r²SCAN gives Ga-site C at the As core of the vacancy-type Frank partial dislocation in GaAs (gallium(III) arsenide) (No. 216) (Burgers vector b = 1/3⟨111⟩, dislocation line ∥ ⟨110⟩, stacking fault plane (111), most stable core found, defect spacing along the line 16.0 Å) a dNN(C) at the dislocation core, q = 0 of 1.93 angstrom, a q_Löwdin(C) at the dislocation core, defect charge q = 0 of -0.53 e, a Hirshfeld-projected atomic moment of carbon at the dislocation core for defect charge 0 of 0.45 μB, a core-centre distance of the minimum-energy site, charge 0 of 2.1 angstrom and an excess Voronoi cell volume in the defect-free core at its preferred segregation site (charge state 0) of 2.6 %.
r²SCAN gives In-site C in the core of the 90° In-core Shockley partial in InP (indium(III) phosphide) (No. 216) (Burgers vector 1/6⟨112⟩, line along ⟨110⟩, glide plane (111), core structure: glide set, with the double-period reconstruction, one defect per 16.7 Å of line) a nearest-neighbour distance of C in the bulk, charge state +1 of 1.99 angstrom and a net charge on the carbon atom from Löwdin population analysis, for the bulk defect with total charge +1 of -0.42 e.